First-principles data

Compound, Space group, Case, Functional, Remark, Result
cubic In₂O₃, -, "Mo–F complex (Mo_{In}–Fᵢ), in its lowest form at each charge", HSE06, the supercell may bias an open shell's anisotropy; a charge isn't stable at this strain; not checked against measurements, transition level above the valence band top at a hydrostatic volume change of +1.5% (+1/0) 2.552 eV; transition level above the valence band top at +2% biaxial strain in the (001) plane in the most favourable orientation (+1/0) 2.562 eV
α-quartz SiO2, P3221, "B on Si's site next to interstitial K, in its lowest form at each charge", HSE06, the supercell may bias an open shell's anisotropy; depends on the cell's size; it may have changed its form; not checked against measurements, transition level above the valence band top at a hydrostatic volume change of +1.5% (+1/0) 1.489 eV; transition level above the valence band top at -2% biaxial strain in the (001) plane (+1/0) 1.452 eV